Calculated properties

Compound, Symmetry, Theory, Remark, mh* (harmonic average over directions) [mₑ]
ordered Mo0.5W0.5O3, P4/n, r2SCAN+rVV10, doubtful, 1.318
NbAlO4, Pnc2, DFT-PBEsol, doubtful, 1.959